1. a-InGaZnO (In:Ga:Zn = 1:3:2), O atom (bonded to 1 In, 1 Ga and 2 Zn; 2.37 Å from the defect) at an O vacancy holding two H (charge +2; as one H on metal and a hydroxyl; the missing O was bonded to 1 In, 1 Ga and 2 Zn; nearest metals Ga at 1.7 Å, Zn at 2.1 Å, Zn at 2.3 Å, In at 2.8 Å and Ga at 3.5 Å): r2SCAN meta-GGA (remark: such values missed their lab check; a learned potential made the glass) quadrupole coupling C_Q of ¹⁷O -1.68 MHz, field-gradient asymmetry η 0.76